orthorhombic HfTiN (Pmn2_1) by PET-OMat-S (machine-learned potential) -> lowest optical-branch frequency at the BZ center (negative for an imaginary mode) 71.60 cm⁻¹
monoclinic molybdenum diphosphide (MoP2) (C2/m), biaxially strained by +3% in the (001) plane, cell otherwise fixed by PET-OMAD-S (machine-learned potential) -> strain energy per atom 30.06 meV per atom, average in-plane stress (tensile positive) 10.40 GPa
orthorhombic NbMo (Cmmm), +1.5% equibiaxial strain in (100) by LDA -> DOS near E_F (about ±0.2 eV) 0.627 states/eV per atom, Fermi velocity averaged over the Fermi surface 7.692 10⁵ m/s, strain energy per atom 9.614 meV per atom, average in-plane stress (tensile positive) 6.383 GPa
SnZrF6, sheet, +1% biaxial strain in its plane by HSE06@PBE -> IP 7.85 eV
tetragonal RuCoNiSi6 (I4mm) by PBE -> DOS near E_F (about ±0.2 eV) 0.398 states/eV per atom
VTe2, sheet by LDA (VWN) -> max. atomic spin moment m_s 0.841 μ_B
tetragonal thorium digermanide (ThGe2) (I4_1/amd), -0.75% equibiaxial strain in (001) by SevenNet-0 (machine-learned potential) -> strain energy per atom 0.879 meV per atom, average in-plane stress (tensile positive) -0.825 GPa
rhombohedral Cs2TeBr3I3 (R3m) by PBEsol -> formation enthalpy -1.14 eV/atom